Calculated properties

At the r2SCAN level, ordered Zr0.75Ti0.25Co2 in R3m shows a Zr 4d electron count per atom (filled states) of 3.2, a zirconium 4d band centre (filled states only, Fermi level at zero) of -2.68 eV, a Ti 3d electron count per atom (filled states) of 2.8, a titanium 3d band centre (filled states only, Fermi level at zero) of -2.12 eV, a Co 3d electron count per atom (filled states) of 7.8 and a cobalt 3d band centre (filled states only, Fermi level at zero) of -2.59 eV.
At the r2SCAN level, LaBiO3 in R3c shows a Bi 6p electron count per atom (filled states) of 1.4, an occupied Bi 6p band center relative to the valence band maximum of -3.14 eV, an O 2p electron count per atom (filled states) of 4.9 and an occupied O 2p band center relative to the valence band maximum of -1.84 eV.
According to r2SCAN+rVV10, Cs2KThAt6 in P4/mmm has a Cs 5p electron count per atom (filled states) of 6.0, a cesium 5p band centre (filled states only, Fermi level at zero) of -11.35 eV, a K 3p electron count per atom (filled states) of 5.8, a potassium 3p band centre (filled states only, Fermi level at zero) of -16.15 eV, a Th 6d electron count per atom (filled states) of 2.7 and a thorium 6d band centre (filled states only, Fermi level at zero) of -3.93 eV.
At the r2SCAN level, La3Au4Zn4 in Immm shows a Zn 3d electron count per atom (filled states) of 10 and a zinc 3d band centre (filled states only, Fermi level at zero) of -7.46 eV.